Calculated properties

Calculations on the complex formed by boron replacing aluminum and yttrium replacing aluminum in AlN (aluminium nitride) (charge +1, spin 1/2, about Cs symmetry, nucleus: N with 3 Al at 1.91 to 1.94 Å and 1 Y at 2.96 Å, with the most spin) with r2SCAN on HSE06 geometries yield a ¹⁴N nuclear quadrupole coupling constant of 5.34 MHz and an integrated spin magnetization in the atom's Voronoi volume of 0.783 electrons.